crystal; system; theory; result
the second transition state in the aqueous cleavage of the Ga-P bond of Ga(OH)2(H2O)-PH2 (a cluster model of GaP) by water; "2 further explicit waters, in pure water, hydrolysis; at this point: Ga-P breaks"; B3LYP-D4/C-PCM; "Ga-P bond distance (bond to the leaving group) 3.043 Å; magnitude of the imaginary frequency ν‡ 30 cm-1"
the first intermediate in the aqueous cleavage of the Ga-P bond of Ga(OH)2(H2O)-PH2 (a cluster model of GaP) by HF; "no further explicit waters, etchant at 1 mol/L, a path on which the metal first binds the new group; at this point: with the bond whole and a new group other than water on the metal"; B3LYP-D4/C-PCM; "Ga-P bond distance (bond to the leaving group) 2.324 Å; internuclear separation R(Ga–F) of the new bond 1.837 Å; angle between the newly formed bond and the leaving-group bond 116 degrees"